| Crystal | Functional | Remark | Result |
|---|---|---|---|
| Zr(0001)/KCl(001) (rock salt structure) interface | r2SCAN+rVV10 | this method failed a lab check: a work of adhesion's change between two substrates | interface separation energy 0.480 J m-2; adhesion energy W_ad (capped at twice the metal's surface energy) 0.479 J m-2; wetting angle θ 139 ° |
| TiC(100) [Fm-3m] with a Cu(111) [Fm-3m] overlayer | r2SCAN+rVV10 | - | work of separation per unit area 2.54 J m-2; d_min (film–substrate) 2.13 Å; contact potential difference 0.296 eV |
| Si3N4(0001) [P63/m] with a Tb(0001) [P63/mmc] overlayer, lattice match 2 | r2SCAN+rVV10 | this method failed a lab check: work of separation | work of separation per unit area 3.96 J m-2 |
| Bi2Ru2O7(100) [Fd-3m] with a ZrSiSe(001) [P4/nmm] overlayer | r2SCAN+rVV10 | - | work of separation per unit area 0.659 J m-2; d_min (film–substrate) 2.70 Å; contact potential difference 0.453 eV |
| Nb2O5(100) [C2/c] with a HfGe2(001) [Cmcm] overlayer | r2SCAN+rVV10 | this method failed a lab check: work of separation | work of separation per unit area 1.14 J m-2 |
| NaInSe2(11-20) [R-3m] with a MoSe2(0001) [P63/mmc] overlayer | r2SCAN+rVV10 | - | work of separation per unit area 0.291 J m-2; d_min (film–substrate) 3.40 Å; interfacial dipole energy 0.0816 eV |
| GeSb2Te4(0001) [R-3m] with a Zr5Te6(11-20) [P-3m1] overlayer | r2SCAN+rVV10 | this method failed a lab check: work of separation | work of separation per unit area 0.669 J m-2 |
| BeSe(100) [F-43m] with a LiCl(100) [Fm-3m] overlayer | r2SCAN+rVV10 | - | work of separation per unit area 0.602 J m-2; d_min (film–substrate) 2.12 Å; interfacial dipole energy -1.86 eV |
| K2HgO2(001) [I4/mmm] with a Si(100) [Fd-3m] overlayer | r2SCAN+rVV10 | - | work of separation per unit area 2.53 J m-2; d_min (film–substrate) 1.58 Å; interfacial dipole energy 1.70 eV |
| NaCl(100) [Fm-3m] with a ZnSe(100) [F-43m] overlayer | r2SCAN+rVV10 | - | work of separation per unit area 0.445 J m-2; d_min (film–substrate) 2.61 Å; interfacial dipole energy 1.36 eV |
| Cr2AlC(0001) [P63/mmc] with a ScAl3(111) [Pm-3m] overlayer | r2SCAN+rVV10 | - | work of separation per unit area 4.83 J m-2; d_min (film–substrate) 2.62 Å; contact potential difference -0.315 eV |
| ZrO2(001) [P42/nmc] with a CaWO4(001) [I41/a] overlayer | r2SCAN+rVV10 | - | work of separation per unit area 2.18 J m-2; d_min (film–substrate) 2.34 Å; interfacial dipole energy -0.312 eV |
| RbNdS2(10-14) [R-3m] with a Ru(0001) [P63/mmc] overlayer | r2SCAN+rVV10 | this method failed a lab check: work of separation | work of separation per unit area 1.29 J m-2 |
| Ibam SiSe2(010) on I-42d AgInS2(110) | r2SCAN+rVV10 | - | work of separation per unit area 0.178 J m-2; d_min (film–substrate) 3.10 Å; interfacial dipole energy -0.531 eV |
| SrO(100) [Fm-3m] with a LiOH(001) [P4/nmm] overlayer | r2SCAN+rVV10 | - | work of separation per unit area 0.799 J m-2; d_min (film–substrate) 1.63 Å; interfacial dipole energy -0.648 eV |
| Au(111) [Fm-3m] with a Lu(0001) [P63/mmc] overlayer, lattice match 2 | r2SCAN+rVV10 | - | work of separation per unit area 3.63 J m-2; d_min (film–substrate) 2.72 Å; contact potential difference -1.28 eV |
| RbErS2(0001) [R-3m] with a Ti5Si4(100) [P41212] overlayer | r2SCAN+rVV10 | this method failed a lab check: work of separation | work of separation per unit area 0.251 J m-2 |
| Cu3VS4(110) [P-43m] with an YScO3(100) [Pnma] overlayer | r2SCAN+rVV10 | - | work of separation per unit area 1.17 J m-2; d_min (film–substrate) 1.86 Å; interfacial dipole energy 0.274 eV |
| I-42d ZnSnAs2(110) on P4mm BaTiO3(100), fit 3 | r2SCAN+rVV10 | - | work of separation per unit area 0.654 J m-2; d_min (film–substrate) 2.06 Å; interfacial dipole energy 0.0166 eV |
| Zr3AlN(001) [Cmcm] with a W(110) [Im-3m] overlayer | r2SCAN+rVV10 | - | work of separation per unit area 4.27 J m-2; d_min (film–substrate) 2.60 Å; contact potential difference 1.08 eV |
| Fm-3m Au(111) on Pnma GeS(100) | r2SCAN+rVV10 | this method failed a lab check: work of separation | work of separation per unit area 0.838 J m-2 |
| HfRu(110) [Pm-3m] with a ZrRu(110) [Pm-3m] overlayer | r2SCAN+rVV10 | - | work of separation per unit area 5.44 J m-2; d_min (film–substrate) 2.79 Å; contact potential difference -0.137 eV |
| I4/mmm Th2N2Te(102) on Pnma CsPbBr3(010) | r2SCAN+rVV10 | - | work of separation per unit area 0.951 J m-2; d_min (film–substrate) 2.30 Å; interfacial dipole energy -1.57 eV |
| CaIn2P2(10-10) [P63/mmc] with a NiAl(110) [Pm-3m] overlayer | r2SCAN+rVV10 | this method failed a lab check: work of separation | work of separation per unit area 0.942 J m-2 |
| Pm-3m LaPd3(100) on P63/mmc Ru(10-10) | r2SCAN+rVV10 | - | work of separation per unit area 3.84 J m-2; d_min (film–substrate) 2.49 Å; contact potential difference 0.0299 eV |
| CoO(100) [Fm-3m] with a BeSiN2(100) [Pna21] overlayer | r2SCAN+rVV10 | - | work of separation per unit area 2.26 J m-2; d_min (film–substrate) 1.66 Å; interfacial dipole energy 1.29 eV |
| Fm-3m Th(111) on P-3m1 HfTe2(0001) | r2SCAN+rVV10 | - | work of separation per unit area 1.24 J m-2; d_min (film–substrate) 3.19 Å; contact potential difference -1.26 eV |
| Fddd Ag2SO4(011) on F-43m BAs(110) | r2SCAN+rVV10 | - | work of separation per unit area 1.12 J m-2; d_min (film–substrate) 1.48 Å; interfacial dipole energy -0.182 eV |
| Yb(111) [Fm-3m] with a Pd(100) [Fm-3m] overlayer, lattice match 3 | r2SCAN+rVV10 | - | work of separation per unit area 3.92 J m-2; d_min (film–substrate) 2.66 Å |
| Immm V3B4(001) on I-4 ZnAl2Se4(100) | r2SCAN+rVV10 | this method failed a lab check: work of separation | work of separation per unit area 1.59 J m-2 |
| Cmcm TlI(111) on P-4m2 Si3Ge(210) [diamond structure (310)] | r2SCAN+rVV10 | - | work of separation per unit area 0.759 J m-2; d_min (film–substrate) 2.61 Å; interfacial dipole energy -0.971 eV |
| Hf5Te4(110) [I4/m] with an AlTi4N3(0001) [P63/mmc] overlayer | r2SCAN+rVV10 | - | work of separation per unit area 2.54 J m-2; d_min (film–substrate) 2.74 Å; contact potential difference 1.40 eV |